Simulation summary

When a surface Ta atom (bonded to 5 N, and to C of the adsorbate; 0.4 Å below the adsorbate-free surface's top heavy atom; one of 2 alike) beside intact adsorbed W(CO)6 on distorted cubic TaN(100) without adsorbates (adsorbed at an areal density of 0.65/nm²) is calculated with RPBE ΔSCF on r2SCAN+rVV10 geometries (remark: its lab check passed, but had no case like this; the thin slab distorts; the surface is metastable, as it has a lower form; a lower magnetic state wasn't used; the slab is probably too thin, so it may be 0.4 eV off), the Ta 4f7/2 binding energy shift relative to the substrate peak is -0.50 eV.